Calculated properties

Ga3PSb2 [#156], under +4.5% shear between [0001] and [11-20]
functional: r²SCAN
lowest zone-center optical phonon frequency (negative if imaginary): 43.32 cm⁻¹

Zn5MoSc2 [#107]
functional: PBEsol
average volume per atom: 15.9 A^3/atom

CrB-type calcium monosilicide
functional: LDA
density of electronic states g(E) within roughly 0.2 eV on either side of the Fermi level: 0.479 states/eV per atom
Fermi velocity averaged over the Fermi surface: 3.700 10⁵ m/s

rock-salt gallium(III) antimonide
functional: WC
density of electronic states g(E) within roughly 0.2 eV on either side of the Fermi level: 0.572 states/eV per atom
Fermi velocity averaged over the Fermi surface: 11.58 10⁵ m/s